First-principles data

When Mg3Ni6Si2 (Im-3m) is calculated with r²SCAN, the interband contribution to ε2 at 3 eV is 9.2 and the interband contribution to ε2 at 5 eV is 5.8.
When Au2La3Pd7 (R-3m) is calculated with r²SCAN, the real part of the dielectric constant at a wavelength of 633 nm is 0.08 and the ε2 at 633 nm is 21.
We ran r²SCAN on Sc2Pd2Zn (Immm) and found that its shear modulus of elasticity is 35.3 GPa, its Young's modulus is 96.0 GPa, its Poisson's ratio is 0.36, its ρ is 6.80 g/cm^3, its hydrostatic bulk modulus is 113 GPa and its Ranganathan–Ostoja-Starzewski anisotropy index is 1.2.
When the 193Ir Mössbauer spectrum of Ir2Te2Y7 (Imm2) is calculated with r²SCAN, the Ir Mössbauer isomer shift with respect to iridium metal is 2.36 mm/s.
We ran r²SCAN+U+rVV10 on Br9Cr2Cs3Li (P-3m1) and found that its electron eff. mass (ab plane) is 0.48 mₑ and its effective electron mass in the c direction is 0.66 mₑ.
We ran r²SCAN on BaCsF4Li (Cmcm) and found that its heat of formation is -3.47 eV atom⁻¹.
We ran r²SCAN on Sc4In2CN (P-3m1) and found that its V/N is 17.8 Å³ per atom.
We ran r²SCAN+rVV10 on Cu2Fr2Te4V (C222) and found that its NN V–Te separation is 2.58 Å, its NN Cu–Te separation is 2.60 Å and its NN Fr–Te separation is 3.91 Å.
We ran r²SCAN on Am2Fr2O7Ra (I4/mmm) and found that its heat of formation is -2.48 eV atom⁻¹.
We ran r²SCAN on Ga3NiTi4 (Pmm2) and found that its Ti 3d PDOS at EF (states/eV/Ti atom) is 1.11, its Ni 3d PDOS at EF (states/eV/Ni atom) is 0.52, its Ga 4s PDOS at EF (states/eV/Ga atom) is 0.014 and its Ga 4p PDOS at EF (states/eV/Ga atom) is 0.17.
When C15H14BrCuN3O2 (P-1) is calculated with r²SCAN+rVV10, the magnetization M is 0.03 Bohr magnetons per atom.
We ran r²SCAN on GeMnTa (Pnma) and found that its unsigned quadrupole coupling constant (QCC) of Mn is 15.0 MHz, its max. NQR freq. (Mn) is 4.13 MHz, its Vzz(Ge) is -1.34 ×10²¹ V/m², its asymmetry parameter of the electric field gradient at Ge is 0.90, its unsigned quadrupole coupling constant (QCC) of Ge is 6.35 MHz and its max. NQR freq. (Ge) is 0.984 MHz.
When Al4IrNi2Ru (R-3m) is calculated with r²SCAN, the Vzz(Ni) is 0.00 ×10²¹ V/m², the Vzz(Ru) is -1.46 ×10²¹ V/m², the asymmetry parameter of the electric field gradient at Ru is 0.00, the unsigned quadrupole coupling constant (QCC) of Ru is 16.3 MHz and the max. NQR freq. (Ru) is 4.88 MHz.
When AgCrZrS4 (P2/m) is calculated with HSE06, the theoretical minimum direct band gap is 1.36 eV.
When F7RhZn (Imma) is calculated with r²SCAN, the shear modulus of elasticity is 15.0 GPa, the Young's modulus is 36.3 GPa, the Poisson's ratio is 0.21, the ρ is 3.82 g/cm^3, the hydrostatic bulk modulus is 10.9 GPa and the Ranganathan–Ostoja-Starzewski anisotropy index is 4.7.
When Ti3Mn2Ru (P4/mmm) is calculated with r²SCAN, the lightness (L*) is 76, the a* is 0.00, the b* value is 0.00 and the metric chroma C*ab is 1.